vdW-DF-C09 run on ReMo3SSe7 (space group Pm) finished: mean density of states in a window of roughly ±0.4 eV centred on E_F = 0.245 states/eV per atom
GGA-PBEsol run on MnAl2Ga (space group #194), spins parallel finished: mean density of states in a window of roughly ±0.4 eV centred on E_F = 0.764 states/eV per atom, spin polarization P close to the Fermi level = -53.78 %, max. atomic spin moment m_s = 1.143 Bohr magnetons
r²SCAN run on TiNb3Pd12 (space group #164), on the lattice of Zr3TiPd12 finished: mean density of states in a window of roughly ±0.4 eV centred on E_F = 0.894 states/eV per atom
r²SCAN run on Ta8Nb2Pd (space group #12) finished: mean density of states in a window of roughly ±0.4 eV centred on E_F = 0.918 states/eV per atom
SOGGA run on Pd12Sn3Sb (space group #42) finished: mean density of states in a window of roughly ±0.4 eV centred on E_F = 0.445 states/eV per atom
r2SCAN+SOC run on Zr4WGe3 (space group #140) finished: mean density of states in a window of roughly ±0.4 eV centred on E_F = 0.525 states/eV per atom
r²SCAN run on Ti5Co6Cu (space group #71) finished: mean density of states in a window of roughly ±0.4 eV centred on E_F = 0.841 states/eV per atom
GGA-PBEsol run on Nb3Si5C8 (space group P3m1), +1.2% uniaxial strain along [1-100] finished: mean density of states in a window of roughly ±0.4 eV centred on E_F = 0.346 states/eV per atom, total energy per atom referenced to zero strain = 1.610 meV/atom, uniaxial stress (tension positive) = 4.049 GPa
GGA-PBEsol run on LaFe4Al8 (space group #139), -0.75% biaxial strain in the (001) plane finished: mean density of states in a window of roughly ±0.4 eV centred on E_F = 0.630 states/eV per atom, spin polarization P close to the Fermi level = -31.28 %, max. atomic spin moment m_s = 1.457 Bohr magnetons, magnetocrystalline anisotropy energy (MAE, easy axis positive) = -0.090 meV/atom, magnetocrystalline anisotropy constant K (K > 0 for an easy axis) = -0.988 MJ/m³, μ_orb of the most magnetic element = 0.049 Bohr magnetons
HSE run on ordered Ba0.5Sr0.5Si2 (space group #191) finished: mean density of states in a window of roughly ±0.4 eV centred on E_F = 0.425 states/eV per atom
r²SCAN run on In3Al2GaN5As (space group #8), -0.5% uniaxial strain along [010] finished: mean density of states in a window of roughly ±0.4 eV centred on E_F = 0.076 states/eV per atom, total energy per atom referenced to zero strain = 0.223 meV/atom, uniaxial stress (tension positive) = -0.874 GPa
optPBE-vdW run on CuNiO2 (space group Pmmm), +1% uniaxial strain along [010] finished: mean density of states in a window of roughly ±0.4 eV centred on E_F = 0.552 states/eV per atom
HSE run on Ni3B (space group I-42m), on the lattice of Fe3B finished: mean density of states in a window of roughly ±0.4 eV centred on E_F = 0.467 states/eV per atom
HLE17 run on Mg4Sc6HfZr (space group #139), -1% biaxial strain in the (001) plane finished: mean density of states in a window of roughly ±0.4 eV centred on E_F = 1.256 states/eV per atom
MS-B86bl run on Cr4CP3 (space group C2), at 12 GPa finished: mean density of states in a window of roughly ±0.4 eV centred on E_F = 0.555 states/eV per atom
r²SCAN run on ZnRhF6 (space group #147) finished: mean density of states in a window of roughly ±0.4 eV centred on E_F = 0.399 states/eV per atom, spin polarization P close to the Fermi level = -70.83 %, max. atomic spin moment m_s = 0.588 Bohr magnetons, relative energy vs. R-3 ordering = 123.6 meV/atom
r²SCAN run on Au6InSn (space group #69) finished: mean density of states in a window of roughly ±0.4 eV centred on E_F = 0.322 states/eV per atom
r2SCAN+rVV10 run on W2TiMoSe8 (space group #25) finished: mean density of states in a window of roughly ±0.4 eV centred on E_F = 0.294 states/eV per atom
GGA-PBEsol run on Mg2GdAg (space group I4/mmm), at 4.5 GPa finished: mean density of states in a window of roughly ±0.4 eV centred on E_F = 0.876 states/eV per atom, max. atomic spin moment m_s = 7.160 Bohr magnetons
HSE run on Mo2Sn3S6Se4 (space group #156) (remark: doubtful: the average over energy may be far from the value at the Fermi level itself, and can even change the other way) finished: mean density of states in a window of roughly ±0.4 eV centred on E_F = 0.154 states/eV per atom
r2SCAN+SOC run on Ba2SrY3Ag3Al3 (space group #44) finished: mean density of states in a window of roughly ±0.4 eV centred on E_F = 0.664 states/eV per atom
r2SCAN-L run on Mn14CrCo (space group #123), at 16 GPa finished: mean density of states in a window of roughly ±0.4 eV centred on E_F = 1.342 states/eV per atom
r²SCAN run on RuNi7Si8 (space group Cm) finished: mean density of states in a window of roughly ±0.4 eV centred on E_F = 0.267 states/eV per atom
r²SCAN run on MgZrPd2 (space group #65) finished: mean density of states in a window of roughly ±0.4 eV centred on E_F = 0.592 states/eV per atom, relative energy vs. P4/mmm ordering = 7.539 meV/atom
r²SCAN run on Pt6Cu8SnPb (space group #2), -1% biaxial strain in the (001) plane finished: mean density of states in a window of roughly ±0.4 eV centred on E_F = 0.319 states/eV per atom, total energy per atom referenced to zero strain = 2.026 meV/atom, average in-plane stress (tensile positive) = -2.260 GPa
GGA-PBEsol run on Fe7Co2Al3 (space group #71), Immm order with 33% unlike pairs finished: mean density of states in a window of roughly ±0.4 eV centred on E_F = 0.824 states/eV per atom, spin polarization P close to the Fermi level = -16.35 %, max. atomic spin moment m_s = 2.561 Bohr magnetons, relative energy vs. the Immm ordering with 67% heteroatomic pairs = -80.07 meV/atom
SCAN+rVV10 run on NbZr3SnO10 (space group R3m) finished: mean density of states in a window of roughly ±0.4 eV centred on E_F = 0.239 states/eV per atom
GGA-PBEsol run on Ti7Ni6 (space group #166) finished: mean density of states in a window of roughly ±0.4 eV centred on E_F = 1.206 states/eV per atom
DFT-LDA run on GeSn3S6Te2 (space group #156) finished: mean density of states in a window of roughly ±0.4 eV centred on E_F = 0.276 states/eV per atom
r²SCAN run on NaPb3Ta2O9 (space group #164) finished: mean density of states in a window of roughly ±0.4 eV centred on E_F = 0.652 states/eV per atom
GGA-PBEsol run on Zr4ZnCdN (space group P-1) finished: mean density of states in a window of roughly ±0.4 eV centred on E_F = 0.775 states/eV per atom
LAK run on Nb2TaIrO8 (space group #44) finished: mean density of states in a window of roughly ±0.4 eV centred on E_F = 0.310 states/eV per atom